Simulation summary

* intermetallic Hf3Ir2Au3 (space group #189), substitutional Li impurity at the Au site, substitution level 1/9: r²SCAN unit-cell parameter a 7.287 angstrom, lattice parameter c 3.163 angstrom, average distance from the dopant site to its 12 nearest neighbors 3.040 angstrom, volumetric strain based on volume per atom -0.029 %
* sodium cadmium tin telluride (Na2CdSnTe4) (space group #82), substitutional Ge impurity at the Sn site, substitution level 1/4: r²SCAN unit-cell parameter a 7.240 angstrom, lattice parameter c 11.52 angstrom, average distance from the dopant site to its 4 nearest neighbors 2.596 angstrom, volumetric strain based on volume per atom -1.530 %